Computed values

According to PBEsol+D3(BJ), a (100)-oriented surface of Al2GeMgN4 in I-42m (11.3 Å slab) (remark: doubtful: the gap is so narrow that the bands may be crossed or inverted) has a theoretical band gap E_g of 0.1 eV. According to PBE0-1/3, Ge4O3Se5 in P1 has a theoretical band gap E_g of 3.9 eV. According to HISS, a (11-20)-oriented surface of Au3Pt in P-6m2 (7.0 Å slab) has a theoretical band gap E_g of 0.0 eV. According to GGA-PBEsol, the (010) surface of Na6CdGe2 in C2/m (10.4 Å film) has a theoretical band gap E_g of 0.0 eV. According to SOGGA, AlGaIrPtZr2 in Amm2 has a theoretical band gap E_g of 0.0 eV. At the r²SCAN level, a (001)-oriented surface of I3RbZn in C2/m (5.8 Å slab) shows a theoretical band gap E_g of 4.1 eV. At the HSE level, a (11-20)-oriented surface of KPZn in P63/mmc (4.0 Å slab) shows a theoretical band gap E_g of 1.9 eV. According to HSE, the (100) surface of TiV2WN2 in Imm2 (5.9 Å film) has a theoretical band gap E_g of 0.0 eV.